ordered CdS₀.₅Se₀.₅ (space group P-6m2), biaxially strained by +2.4% in the (0001) plane by SevenNet-0 (machine-learned potential) => volume 23.2 Å³/atom
ordered Ba₀.₅Ca₀.₅CrO₃ (space group P4/mmm), without spin polarization by PBEsol => volume 10.9 Å³/atom
B20 CoSi by WC => volume 10.6 Å³/atom
CuO₄Sn₃ (space group P4mm) by rev-vdW-DF2 => volume 16.7 Å³/atom